DFT results

crystal & symmetry & system & functional & remark & result \\
\hline
AbC BcA stacking configuration of the parallel SnS$_{2}$-on-HfS$_{2}$ bilayer & - & sites labeled bottom to top, uppercase for anions and lowercase for cations, strained to the same lattice parameter & DFT (LDA) & not checked against measurements & calculated band gap 0.95 eV \\
Al(CH$_{3}$)$_{2}$Cl(a) → Al(CH$_{3}$)Cl(a) + CH$_{3}$(a), IrAl(110), Al/Ir termination & - & - & harmonic transition-state theory on rev-vdW-DF2 & this method missed its lab check on barriers; only an estimate, as no saddle converged & log10 of the forward rate constant in s⁻¹ (200 °C) 12.4; log10 of the forward rate constant in s⁻¹ (300 °C) 12.7; log10 of the forward rate constant in s⁻¹ (400 °C) 12.9; log10 of the backward rate constant in s⁻¹ (300 °C, per site at unit coverages) 9.5; log10 of the reaction probability per collision from the gas (300 °C) 0.0 \\
amorphous InGaZnO4 of low density (5.24 g/cm³) & - & O atom (bonded to 2 In and 1 Ga; to 2 In, 1 Ga and 1 Zn without the defect; 2.57 Å from the defect) at an O vacancy (charge 0; the missing O was bonded to 2 In, 1 Ga and 1 Zn; nearest metals Ga at 1.6 Å, Zn at 1.7 Å, In at 2.5 Å, In at 3.2 Å and Ga at 3.8 Å) & DFT-r2SCAN & such values missed their lab check; a learned potential made the glass & quadrupole coupling C_Q of ¹⁷O 3.92 MHz; field-gradient asymmetry η 0.15 \\
dititanium nitride & No. 136 & Co on the N site (Co$_{\mathrm{N}}$) & PBEsol on r2SCAN geometries & not checked against measurements & solution energy (against bulk Co and N2) 6.24 eV \\
freestanding HfO$_{2}$ membrane with (111) faces and 5 cation layers, derived from the polar oIII polymorph (Pca2_1) & - & polar axis along c, 1 HCl adsorbed on each surface per 45 Å² cell & r2SCAN+rVV10 & not checked against measurements & effective coordination number in cation layer 1 (counted from the polarization's positive face) 6.0; effective coordination number in cation layer 2 (counted from the polarization's positive face) 6.6; effective coordination number in cation layer 3 (counted from the polarization's positive face) 6.6; effective coordination number in cation layer 4 (counted from the polarization's positive face) 6.5; effective coordination number in cation layer 5 (counted from the polarization's positive face) 6.0 \\
7 at.% F-doped silica glass (SiOF) modeled as Si$_{36}$F$_{8}$O$_{68}$ & - & reaction Si-F + NH3 → Si-NH2 + HF of one molecule with one Si-F bond, one typical 1.58 Å bond, first coordination shell of the target Si: 1 × F at 1.58 Å and 3 × O at 1.61, 1.61, 1.61 Å, leaving F 1-fold coordinated by Si & transition-state theory on r2SCAN+rVV10 & not checked against measurements; the glass is a bond-switching model; may be several orders of magnitude too high; no tunnelling or back reaction & log10 of the rate constant in s⁻¹ (once the molecule is beside the bond, 25 °C) -8.2; log10 of the rate per bond in s⁻¹ (in equilibrium with the gas at 1 bar, 25 °C) -8.5 \\
Si substituting for Al at the Σ3 (112)[1-10] symmetric tilt grain boundary in CsCl-type NiAl & - & substituting for Al 1.3 Å from the boundary plane, one solute atom per 0.80 nm² & DFT-r2SCAN & not checked against measurements & segregation energy from a substitutional site in bulk NiAl (negative if bound) -0.09 eV \\
single Al atom on freestanding 1T-TiS$_{2}$ monolayer with one S vacancy in the top S layer & - & in its adsorbed configuration, reached from the upper face & r2SCAN+rVV10 & - & Bader charge of Al 1.20 e; Hirshfeld moment of Al 0.00 μB; net spin moment 2.98 μB; shortest Al-S distance 2.29 Å; shortest Al-Ti distance 2.75 Å \\
wurtzite GaN & P63mc & interstitial Na, with the pure elements as reservoirs & DFT-HSE06 & a lower state may be missing; not checked against measurements & formation energy with Fermi level in mid gap 3.09 eV; most stable charge with Fermi level in mid gap 1 e; formation energy with Fermi level at valence band top (charge +1) 1.48 eV \\
Ta$_{3}$B$_{2}$ & No. 127 & - & DFT-r2SCAN & not checked against measurements & ballistic conductance per area (across the (001) plane) 0.616 ×10¹⁵ S/m²; ballistic conductance per area (across the (100) plane) 0.455 ×10¹⁵ S/m²; ballistic conductance per area (across the (110) plane) 0.444 ×10¹⁵ S/m²; ballistic conductance per area (across the (101) plane) 0.566 ×10¹⁵ S/m²; ballistic conductance per area (across the (111) plane) 0.537 ×10¹⁵ S/m²; ballistic conductance per area (mean over all planes) 0.496 ×10¹⁵ S/m² \\
(001)-oriented monoclinic ZrO$_{2}$ after surface hydroxylation (7.5 × 10¹⁴ OH/cm² in bridging sites) & - & Cl atom (in ClMoO2; bonded to Mo; accepting an H bond from O) of the adsorbed product of the step O-H* + MoO2Cl2 → O-MoO2Cl* + HCl, adsorption density 0.93 nm⁻² & r2SCAN+rVV10 & the product may have lower forms & bond length Cl-Mo 2.39 Å; hydrogen-bond length from H to its acceptor (accepted from O) 2.45 Å; height above the adsorbate-free surface's top heavy atom 1.7 Å \\
Mo/Mo(110), single adatom at a close-packed step with alternating Mo and Co edge atoms & - & - & RPBE & the same calculation in r2SCAN+rVV10 missed its lab check on metal adatoms; the added element's arrangement is assumed & adsorption energy at the step's foot, from the free atom (negative if bound) -5.105 eV \\
one bismuth atom on free-standing monolayer 1H-MoS$_{2}$ with oxygen in place of one sulfur of the upper face & - & - & r2SCAN+rVV10 & this method missed its lab check & binding energy (at its deepest site, against the free atom, positive if bound) 0.47 eV; energy relative to the free atom (at the transition state for passing through) 7.04 eV; energy relative to bulk Bi (at its deepest site) 2.08 eV; energy relative to bulk Bi (at the transition state for passing through) 9.59 eV; energy relative to an adatom on the pristine sheet (at its deepest site) -0.14 eV; energy relative to an adatom on the pristine sheet (at the transition state for passing through) 7.37 eV \\
clean Ru(0001) & - & tricarbonyl(1,3-cyclohexadiene)ruthenium adsorbed on a full inhibitor layer of acetylacetone (enol) (bound by Hacac → C5H7O2* + ½ H2; 2.5 per nm²), 1.57 nm² supercell & r2SCAN+rVV10 & not checked against measurements & molecular adsorption energy (negative if bound) -0.79 eV \\
pair of neutral In and Hg atoms in vacuum & - & lowest electronic state found, relative to the separated-atom limit & scalar-relativistic Hartree-Fock & not checked against measurements & interaction energy (0.9 Å apart) 522.4 eV; interaction energy (1 Å apart) 335.4 eV; interaction energy (1.1 Å apart) 219.7 eV; interaction energy (1.2 Å apart) 146.1 eV; interaction energy (1.3 Å apart) 95.94 eV; interaction energy (1.4 Å apart) 63.15 eV \\
near-interface Si dangling bond with three Si back-bonds at Al$_{2}$O$_{3}$/Si(001) & - & 0.9 Å into the Si from interface 1, the upper (001) face of Si against Al2O3, total charge 0, reaction: Si-H + H′2 → Si-H′ + HH′ & DFT-HSE06 & one path at one site in one model; more than one step, with one saddle converged; this method missed its lab check & forward barrier 1.65 eV; reverse barrier 1.65 eV \\
amorphous indium-gallium oxide (1:2 In:Ga) & - & O atom (bonded to 3 Ga; 2.51 Å from the defect) at interstitial H (charge +1; as a hydroxyl; nearest metals Ga at 2.4 Å, In at 2.5 Å, Ga at 2.6 Å, In at 2.7 Å and Ga at 2.8 Å) & HSE06 on r2SCAN geometries & such values missed their lab check; a learned potential made the glass & quadrupole coupling C_Q of ¹⁷O 6.65 MHz \\
copper & No. 225 & pair of substitutional magnesium (replacing copper) and interstitial oxygen atoms, 108 atoms in the defect-free supercell & DFT-r2SCAN & not checked against measurements; only an order of magnitude, with no vibrational entropy & log10 of the equilibrium pairing constant (the pairs' concentration over the product of the lone atoms', all per host atom, in dilute solution at 100 °C) 11.5; log10 of the equilibrium pairing constant (the pairs' concentration over the product of the lone atoms', all per host atom, in dilute solution at 400 °C) 6.7 \\
rutile TiO2 with 1 P for Ti and 1 N for O in 8 formula units & - & lowest arrangement found, stress-free, space group P1, the ideal rutile cell's axes a ≤ b & PBEsol on r2SCAN+rVV10 geometries & not checked against measurements & mean Born effective charge of P along a 4.23 e; mean Born effective charge of P along b 4.33 e; mean Born effective charge of P along c 4.92 e; mean Born effective charge of Ti along a 5.30 e; mean Born effective charge of Ti along b 5.74 e; mean Born effective charge of Ti along c 7.12 e \\
CH$_{3}$CH(CH)CH$_{3}$(a) → CH$_{3}$CH(C)CH$_{3}$(a) + H(a) on CoAl(110)-Al/Co & - & - & r2SCAN+rVV10//rev-vdW-DF2 & the same calculation in rev-vdW-DF2 missed its lab check; the slab's lower magnetic state isn't used & activation barrier from the adsorbed reactant 0.01 eV \\
Li on Ti's site in amorphous TiN & - & mean over sites & RPBE on r2SCAN geometries & not checked against measurements; a learned potential made the glass; some hops end in hardly any well; sites were chosen for an easy hop of the host's atom & barrier to hop into a neighbouring Ti vacancy 0.09 eV; activation energy of the vacancy hop relative to Ti's own (barrier difference less binding) -0.79 eV \\
sinoite (disilicon dinitride oxide) & - & H in an interstitial position neighboring F on the O site (H$_{\mathrm{i}}$–F$_{\mathrm{O}}$), charge -1, spin 1/2, about Cs symmetry, nucleus: O with 2 Si at 1.63 Å, 3.66 Å from the atom with the most spin & r2SCAN on HSE06 geometries & this charge is never the stable one & quadrupole coupling eQVzz/h of ¹⁷O -4.84 MHz; net spin on the atom (in its Voronoi cell) 0.009 electrons \\
clean Al(111) & - & reaction MoO2Cl2 → MoOCl2* + O* (dissociative adsorption), 1.10 nm² surface cell & rev-vdW-DF2//r2SCAN+rVV10 & r2SCAN+rVV10 missed its lab check on barriers; a barrierless path may exist; a higher saddle may lie on the way; a lower path may exist; other bonds change too; the saddle covers only a later part of the step & transition-state energy (relative to the separated reactants) -2.92 eV; reverse barrier 1.13 eV \\
bare α-Al2O3(0001) & - & surface O atom (bonded to 3 Al, and to Zr of the adsorbate; level with the adsorbate-free surface's top heavy atom) beside intact adsorbed ZrCp(NMe2)3, coverage 0.73 per nm² & HSE06 ΔSCF on r2SCAN+rVV10 geometries & its lab check passed, but had no case like this; partly dissociated, with a bond stretched by over 18%; at best metastable, as a reacted form is lower & core-level O 1s binding energy (from the vacuum level of the adsorbate-free surface, calibrated to one measured line) 536.01 eV; core-level O 1s binding-energy shift (relative to the substrate's own line) 0.78 eV \\